DFT results

## low-density amorphous structure of InGaZnO4 at 5.24 grams per cubic centimetre, O atom (bonded to 3 In and 1 Zn; to 2 In and 1 Zn without the defect; 3.46 Å from the defect) at an O vacancy holding one H (charge -1; as H on metal; the missing O was bonded to 2 In, 1 Ga and 1 Zn; nearest metals Zn at 1.8 Å, Ga at 1.9 Å, In at 2.0 Å, In at 2.6 Å and In at 3.8 Å)
r²SCAN results
remark: such values missed their lab check; a learned potential made the glass; it may ionize in a larger cell; metals trap two of the electrons, and in HSE06 such forms are almost never as stable as charge +1
¹⁷O quadrupolar coupling constant C_Q: 2.25 MHz
quadrupolar asymmetry: 0.12